Calculated properties

According to r²SCAN+rVV10, TiSi₃C₄ (R3m) has a hole conductivity effective mass (directional harmonic mean) of 0.699 m_e.
At the mBJ level, PdIn₂F₆ (Fm-3m) shows a hole conductivity effective mass (directional harmonic mean) of 2.042 m_e.
According to DFT-r2SCAN, Sn₄S₆TeSe (P3m1) has a hole conductivity effective mass (directional harmonic mean) of 0.539 m_e.
At the DFT (LDA) level, Al₇As₅Sb₂ (I-4m2) shows a hole conductivity effective mass (directional harmonic mean) of 0.227 m_e.
At the MS0 level, MgCdGe2P4 (I-4) shows a hole conductivity effective mass (directional harmonic mean) of 0.328 m_e.
According to rVV10, HfZrTiTeS5 (P1) has a hole conductivity effective mass (directional harmonic mean) of 0.409 m_e, a highest Γ-point phonon frequency of the simulation cell of 312.8 1/cm and an enthalpy of mixing ΔH_mix from the P312 end members HfZrTiS₆ and HfZrTiTe₆ of 10.66 meV atom⁻¹.
At the DFT-r2SCAN level, Rb₂NaAgTiS₄ (C222) shows a hole conductivity effective mass (directional harmonic mean) of 1.166 m_e.
At the DFT-r2SCAN level, AgGaPH (P3m1) shows a hole conductivity effective mass (directional harmonic mean) of 0.300 m_e.